Calculations on Hf8Ti2FeSb5 (I422) with DFT-r2SCAN yield a 5s-projected electron count per Sb site in the occupied bands of 1.4, a mean energy of the filled antimony 5s states measured from the Fermi level of -10.62 eV, a 5p-projected electron count per Sb site in the occupied bands of 3.6 and a mean energy of the filled antimony 5p states measured from the Fermi level of -4.04 eV.
With r2SCAN+U, we obtain for monoclinic Ba₅Co₄MnO₁₄ (#4) a 2p-projected electron count per O site in the occupied bands of 5.1 and an occupied O 2p band center relative to the valence band maximum of -2.80 eV.
With DFT-r2SCAN, we obtain for tetragonal LaCu₂GaGe (#129) a 4p-projected electron count per Ge site in the occupied bands of 3.3 and a mean energy of the filled germanium 4p states measured from the Fermi level of -2.79 eV.
Calculations on monoclinic calcium hexafluorotitanate (CaTiF₆) (#12) with DFT-r2SCAN yield a 3d-projected electron count per Ti site in the occupied bands of 1.7, an occupied Ti 3d band center relative to the valence band maximum of -2.47 eV, a 2p-projected electron count per F site in the occupied bands of 5.6 and an occupied F 2p band center relative to the valence band maximum of -1.28 eV.
With DFT-r2SCAN, we obtain for orthorhombic Y₃MgCuAu₂In₂ (#38) a 4d-projected electron count per Y site in the occupied bands of 2.2, a mean energy of the filled yttrium 4d states measured from the Fermi level of -2.25 eV, a 3d-projected electron count per Cu site in the occupied bands of 9.7, a mean energy of the filled copper 3d states measured from the Fermi level of -3.29 eV, a 5d-projected electron count per Au site in the occupied bands of 9.5 and a mean energy of the filled gold 5d states measured from the Fermi level of -5.15 eV.
Calculations on tetragonal Fr₂PbBr₂Cl₂ (#139) with r2SCAN+rVV10 yield a 6s-projected electron count per Pb site in the occupied bands of 2.0, an occupied Pb 6s band center relative to the valence band maximum of -6.55 eV, a 6p-projected electron count per Pb site in the occupied bands of 1.4, a 4p-projected electron count per Br site in the occupied bands of 5.6, an occupied Br 4p band center relative to the valence band maximum of -1.59 eV and a 3p-projected electron count per Cl site in the occupied bands of 5.6.
With DFT-r2SCAN, we obtain for cubic In₂GaSn (#225) a 4p-projected electron count per Ga site in the occupied bands of 1.6, a mean energy of the filled gallium 4p states measured from the Fermi level of -3.53 eV, a 5s-projected electron count per Sn site in the occupied bands of 1.5, a mean energy of the filled tin 5s states measured from the Fermi level of -6.55 eV, a 5p-projected electron count per Sn site in the occupied bands of 2.3 and a mean energy of the filled tin 5p states measured from the Fermi level of -3.19 eV.
With r2SCAN+rVV10, we obtain for orthorhombic K₂BeTe₂ (#72) a 3p-projected electron count per K site in the occupied bands of 6.0, an occupied K 3p band center relative to the valence band maximum of -13.70 eV, a 5s-projected electron count per Te site in the occupied bands of 1.6, an occupied Te 5s band center relative to the valence band maximum of -9.92 eV, a 5p-projected electron count per Te site in the occupied bands of 4.8 and an occupied Te 5p band center relative to the valence band maximum of -1.35 eV.
With DFT-r2SCAN, we obtain for monoclinic Ti₈ZnC₄ (#12) a 3d-projected electron count per Ti site in the occupied bands of 2.8, a mean energy of the filled titanium 3d states measured from the Fermi level of -1.99 eV, a 3d-projected electron count per Zn site in the occupied bands of 9.9, a mean energy of the filled zinc 3d states measured from the Fermi level of -6.71 eV, a 2p-projected electron count per C site in the occupied bands of 3.4 and a mean energy of the filled carbon 2p states measured from the Fermi level of -3.47 eV.
Calculations on monoclinic GdMoO₄F (#14) with DFT-r2SCAN yield a 5d-projected electron count per Gd site in the occupied bands of 1.0, an occupied Gd 5d band center relative to the valence band maximum of -2.84 eV, a 4f-projected electron count per Gd site in the occupied bands of 7.0, an occupied Gd 4f band center relative to the valence band maximum of -1.81 eV, a 4d-projected electron count per Mo site in the occupied bands of 3.4 and an occupied Mo 4d band center relative to the valence band maximum of -3.59 eV.
With r2SCAN+rVV10, we obtain for monoclinic C₁₂H₁₀Li₂N₄O₁₀ (#11) a 2p-projected electron count per C site in the occupied bands of 2.4, an occupied C 2p band center relative to the valence band maximum of -5.62 eV, a 2p-projected electron count per O site in the occupied bands of 4.8, an occupied O 2p band center relative to the valence band maximum of -3.40 eV, a 2p-projected electron count per N site in the occupied bands of 3.5 and an occupied N 2p band center relative to the valence band maximum of -3.69 eV.
Calculations on Y2FeGaC (P4/mmm) with DFT-r2SCAN yield a 4p-projected electron count per Ga site in the occupied bands of 2.4, a mean energy of the filled gallium 4p states measured from the Fermi level of -1.71 eV, a 2p-projected electron count per C site in the occupied bands of 3.5 and a mean energy of the filled carbon 2p states measured from the Fermi level of -3.03 eV.